DFT results

Calculations on SrFeOS (P2₁/m) with HSE06 yield a calculated least direct gap of 2.86 eV.
Calculations on Y3AuIn3Ge2 (P-62m) with r2SCAN yield a mean Bader charge (Y) of 1.60 e, a mean Bader charge (Au) of -1.43 e, a mean Bader charge (In) of -0.11 e and a mean Bader charge (Ge) of -1.52 e.
Calculations on Ba3Pd2Ga3 (Cmcm) with r2SCAN yield a nearest neighbours (Pd–Ga) of 2.60 Å, a nearest neighbours (Ba–Ga) of 3.26 Å and a nearest neighbours (Ba–Pd) of 3.36 Å.
With r²SCAN+U, we obtain for Ni₅Nb(PO₄)₆ (R3) a nearest neighbours (P–O) of 1.50 Å, a nearest neighbours (Nb–O) of 1.90 Å and a nearest neighbours (Ni–O) of 1.96 Å.
Calculations on LiSc(BH₄)₄ (Ccc2) with r2SCAN yield an elastic constant (C44) of 0.5 GPa, an elastic constant (C55) of 1.5 GPa and an elastic constant (C66) of 4.3 GPa.
With r²SCAN+U, we obtain for Li₂CrO₂ (Immm) an electrons per atom (filled shells, Cr 3d) of 4.4, a band centre from the valence band top (filled shells, Cr 3d) of -1.42 eV, an electrons per atom (filled shells, O 2p) of 5.3 and a band centre from the valence band top (filled shells, O 2p) of -3.60 eV.
Calculations on Fe12As5 (R32) with r2SCAN yield a plasma frequency of 1.52 eV, a rms Fermi velocity of 1.72 ×10⁵ m/s, a resistivity times mean free path of 43.9 ×10⁻¹⁶ Ω m², a lowest plasma frequency of 1.24 eV, a highest plasma frequency of 1.97 eV and a resistivity times mean free path along best axis of 29.5 ×10⁻¹⁶ Ω m².
With r2SCAN, we obtain for Au₅Sb (C2/m) an interband ε2 (0.5 eV) of 57, an interband ε2 (0.75 eV) of 69, an interband ε2 (1 eV) of 53, an interband ε2 (1.25 eV) of 43, an interband ε2 (1.5 eV) of 29 and an interband ε2 (2 eV) of 20.
Calculations on ScCu₂Au (Pmmn) with r2SCAN yield an elastic constant (C11) of 206 GPa, an elastic constant (C12) of 99.2 GPa, an elastic constant (C13) of 75.6 GPa, an elastic constant (C22) of 181 GPa, an elastic constant (C23) of 105 GPa and an elastic constant (C33) of 193 GPa.
Calculations on YRh₄B₄ (P4₂/n) with r2SCAN yield an interband ε2 (0.5 eV) of 54, an interband ε2 (0.75 eV) of 33, an interband ε2 (1 eV) of 24, an interband ε2 (1.25 eV) of 22, an interband ε2 (1.5 eV) of 22 and an interband ε2 (2 eV) of 21.
Calculations on AgAu₂Sn₂ (Immm) with r2SCAN yield a resistivity times mean free path along worst axis of 15.3 ×10⁻¹⁶ Ω m².
Calculations on BaY₂Mo₄O₁₆ (C2/c) with r2SCAN yield a mean Bader basin volume (Ba) of 24.7 Å³, a mean Bader basin volume (Y) of 12.1 Å³, a mean Bader basin volume (Mo) of 9.7 Å³ and a mean Bader basin volume (O) of 14.4 Å³.
With r2SCAN, we obtain for BaCa₂LaPt (P4/mmm) a width of hyperbolic range of 0.00 eV and a mean interband ε2 from 800 to 2500 nm of 26.
With r²SCAN+rVV10, we obtain for ZrSnSe₃S (Pmn2₁) an elastic constant (C44) of 6.9 GPa, an elastic constant (C55) of 8.6 GPa and an elastic constant (C66) of 29.9 GPa.
With r2SCAN, we obtain for Ca₃RhGe₃ (Cmcm) a formation energy of -0.73 eV per atom.
With r2SCAN, we obtain for Ag₄Zn (I4/mmm) a states at the Fermi level per eV per atom of its element (Ag 4d) of 0.039 and a states at the Fermi level per eV per atom of its element (Zn 3d) of 0.005.
Calculations on BiI₂Cl (C2/m) with r2SCAN yield a r2SCAN gap without the coupling of 2.46 eV.
Calculations on LaY₂PdPt₂Sn₃ (Amm2) with r2SCAN yield a field gradient Vzz (La) of 5.11 ×10²¹ V/m², a field gradient's asymmetry (La) of 0.26, a quadrupole coupling size (La) of 25.5 MHz, a highest NQR line (La) of 5.42 MHz, a field gradient Vzz (Y) of 3.49 ×10²¹ V/m² and a field gradient's asymmetry (Y) of 0.42.
With HSE06, we obtain for gamma-Zn3(PO4)2 (P21/c) a calculated least direct gap of 5.80 eV and a calculated band gap with spin-orbit coupling of 5.67 eV.
Calculations on Na₄SrAs₂ (R-3m) with r²SCAN+rVV10 yield an electron mass (in the ab plane) of 0.15 m_e and an electron mass (along c) of 0.11 m_e.
Calculations on Ce₃NbO₄S₃ (Pbam) with r2SCAN yield a log moment slope with log volume of 0.08 and a hydrostatic bulk modulus of 91.2 GPa.
With r²SCAN+rVV10, we obtain for LuCmTe₃ (Cmcm) a sizes of spin moments (with spin-orbit coupling, Cm) of 6.70 μB.
With r2SCAN, we obtain for tantalum dioxide (TaO₂) (Pbca) a bulk modulus of 218 GPa.
With r²SCAN+rVV10, we obtain for C₄H₁₂N₁₂Na₂O₆ (C2/m) an electrons per atom (filled shells, C 2p) of 2.2, a band centre from the valence band top (filled shells, C 2p) of -5.90 eV, an electrons per atom (filled shells, O 2p) of 5.1, a band centre from the valence band top (filled shells, O 2p) of -3.43 eV, an electrons per atom (filled shells, N 2p) of 3.2 and a band centre from the valence band top (filled shells, N 2p) of -3.87 eV.